Calculations on CdAsP in Pna21, #33 (temperature: 300) with DFT (r2SCAN) yield a r2SCAN-BTE phonon thermal conductivity at 300 K, maximised over all directions of 6.52 W m-1 K-1, a mean κ_lat at 300 K with no phonon–isotope scattering (r2SCAN phonon BTE) of 6.22 W m-1 K-1, a τ_4ph⁻¹/τ_tot⁻¹ for heat-carrying modes (r2SCAN-BTE, T = 300 K) of 9.2 %, a thermal-conductivity-weighted median phonon mean free path at 300 K from r2SCAN BTE calculations of 271.8 nm, a lattice thermal conductivity κa at 300 K from r2SCAN BTE calculations of 6.49 W m-1 K-1 and a κL along b at 300 K (r2SCAN, phonon BTE) of 5.44 W m-1 K-1.
With DFT (r2SCAN), we obtain for Cu2ZnGeSe2S2 in Pmn21, #31 a r2SCAN-BTE phonon thermal conductivity at 300 K, maximised over all directions of 6.61 W m-1 K-1.
Calculations on orthorhombic distrontium silicide with DFT (r2SCAN) yield a r2SCAN-BTE phonon thermal conductivity at 300 K, maximised over all directions of 1.66 W m-1 K-1.
With r2SCAN+rVV10, we obtain for B20 RuGe in P213 a r2SCAN-BTE phonon thermal conductivity at 300 K, maximised over all directions of 9.19 W m-1 K-1.
Calculations on Sc2Zr5O13 in R3, #146 with DFT (r2SCAN) yield a r2SCAN-BTE phonon thermal conductivity at 300 K, maximised over all directions of 2.10 W m-1 K-1.
With DFT (r2SCAN), we obtain for HfSnO4 in P2/c, #13 (temperature: 300) a r2SCAN-BTE phonon thermal conductivity at 300 K, maximised over all directions of 18.13 W m-1 K-1, a mean κ_lat at 300 K with no phonon–isotope scattering (r2SCAN phonon BTE) of 16.01 W m-1 K-1, a τ_4ph⁻¹/τ_tot⁻¹ for heat-carrying modes (r2SCAN-BTE, T = 300 K) of 2.6 %, a thermal-conductivity-weighted median phonon mean free path at 300 K from r2SCAN BTE calculations of 74.3 nm, a lattice thermal conductivity κa at 300 K from r2SCAN BTE calculations of 16.76 W m-1 K-1 and a κL along b at 300 K (r2SCAN, phonon BTE) of 12.78 W m-1 K-1.
With DFT (r2SCAN), we obtain for lithium calcium germanate in I-42m, #121 a r2SCAN-BTE phonon thermal conductivity at 300 K, maximised over all directions of 8.84 W m-1 K-1.
With DFT (r2SCAN), we obtain for ZnInON in P3m1, #156 (temperature: 300) a r2SCAN-BTE phonon thermal conductivity at 300 K, maximised over all directions of 25.17 W m-1 K-1, a mean κ_lat at 300 K with no phonon–isotope scattering (r2SCAN phonon BTE) of 22.45 W m-1 K-1, a τ_4ph⁻¹/τ_tot⁻¹ for heat-carrying modes (r2SCAN-BTE, T = 300 K) of 10.3 %, a thermal-conductivity-weighted median phonon mean free path at 300 K from r2SCAN BTE calculations of 114.5 nm, a lattice thermal conductivity κa at 300 K from r2SCAN BTE calculations of 20.40 W m-1 K-1 and a κL along b at 300 K (r2SCAN, phonon BTE) of 20.40 W m-1 K-1.
Calculations on AgZnInSe3 in Cm, #8 with DFT (r2SCAN) yield a r2SCAN-BTE phonon thermal conductivity at 300 K, maximised over all directions of 2.06 W m-1 K-1.
Calculations on chalcopyrite magnesium silicon arsenide in I-42d, #122 with r2SCAN+rVV10 yield a r2SCAN-BTE phonon thermal conductivity at 300 K, maximised over all directions of 19.78 W m-1 K-1.
Calculations on Li2BeI4 in I-42m, #121 with r2SCAN+rVV10 yield a r2SCAN-BTE phonon thermal conductivity at 300 K, maximised over all directions of 1.33 W m-1 K-1.
Calculations on calcium metagermanate in P-1, #2 with DFT (r2SCAN) yield a r2SCAN-BTE phonon thermal conductivity at 300 K, maximised over all directions of 2.48 W m-1 K-1.
Calculations on stillwellite-type NdSiBO5 in P31, #144 with DFT (r2SCAN) yield a r2SCAN-BTE phonon thermal conductivity at 300 K, maximised over all directions of 6.14 W m-1 K-1.
With DFT (r2SCAN), we obtain for LaZnPO in P4/nmm a r2SCAN-BTE phonon thermal conductivity at 300 K, maximised over all directions of 10.03 W m-1 K-1.
Calculations on ZnBe2Se3 in Cc, #9 with DFT (r2SCAN) yield a r2SCAN-BTE phonon thermal conductivity at 300 K, maximised over all directions of 20.40 W m-1 K-1.
Calculations on MgGa2SiN4 in I-42m with r2SCAN+rVV10 yield a r2SCAN-BTE phonon thermal conductivity at 300 K, maximised over all directions of 92.05 W m-1 K-1.
Calculations on CaCd(CO3)2 in R-3, #148 with DFT (r2SCAN) yield a r2SCAN-BTE phonon thermal conductivity at 300 K, maximised over all directions of 3.39 W m-1 K-1.
Calculations on Mg2CdO3 in P-3m1, #164 with r2SCAN+rVV10 yield a r2SCAN-BTE phonon thermal conductivity at 300 K, maximised over all directions of 12.65 W m-1 K-1.
With DFT (r2SCAN), we obtain for thorium titanate in C2/c, #15 a r2SCAN-BTE phonon thermal conductivity at 300 K, maximised over all directions of 5.58 W m-1 K-1.
Calculations on ThTiO4 in I41/a, #88 (temperature: 300) with DFT (r2SCAN) yield a r2SCAN-BTE phonon thermal conductivity at 300 K, maximised over all directions of 5.42 W m-1 K-1, a mean κ_lat at 300 K with no phonon–isotope scattering (r2SCAN phonon BTE) of 5.35 W m-1 K-1, a τ_4ph⁻¹/τ_tot⁻¹ for heat-carrying modes (r2SCAN-BTE, T = 300 K) of 2.7 %, a thermal-conductivity-weighted median phonon mean free path at 300 K from r2SCAN BTE calculations of 31.0 nm, a lattice thermal conductivity κa at 300 K from r2SCAN BTE calculations of 5.31 W m-1 K-1 and a κL along b at 300 K (r2SCAN, phonon BTE) of 5.31 W m-1 K-1.
Calculations on La2GeH2 in P-3m1, #164 (temperature: 300) with DFT (r2SCAN) (remark: without scattering by electrons) yield a r2SCAN-BTE phonon thermal conductivity at 300 K, maximised over all directions of 5.92 W m-1 K-1, a mean κ_lat at 300 K with no phonon–isotope scattering (r2SCAN phonon BTE) of 5.67 W m-1 K-1, a lattice thermal conductivity κa at 300 K from r2SCAN BTE calculations of 5.92 W m-1 K-1, a κL along b at 300 K (r2SCAN, phonon BTE) of 5.92 W m-1 K-1 and a κph ∥ c (300 K, BTE, r2SCAN) of 4.99 W m-1 K-1.
With DFT (r2SCAN), we obtain for LiCaAl3N4 in I41/a, #88 a r2SCAN-BTE phonon thermal conductivity at 300 K, maximised over all directions of 5.17 W m-1 K-1.
With DFT (r2SCAN), we obtain for GeSeS in I212121, #24 (temperature: 300) a r2SCAN-BTE phonon thermal conductivity at 300 K, maximised over all directions of 5.74 W m-1 K-1, a mean κ_lat at 300 K with no phonon–isotope scattering (r2SCAN phonon BTE) of 4.74 W m-1 K-1, a τ_4ph⁻¹/τ_tot⁻¹ for heat-carrying modes (r2SCAN-BTE, T = 300 K) of 16.5 %, a thermal-conductivity-weighted median phonon mean free path at 300 K from r2SCAN BTE calculations of 33.2 nm, a lattice thermal conductivity κa at 300 K from r2SCAN BTE calculations of 3.99 W m-1 K-1 and a κL along b at 300 K (r2SCAN, phonon BTE) of 4.05 W m-1 K-1.
With DFT (r2SCAN), we obtain for ordered AgGaTe0.5S1.5 in C2, #5 a r2SCAN-BTE phonon thermal conductivity at 300 K, maximised over all directions of 0.73 W m-1 K-1.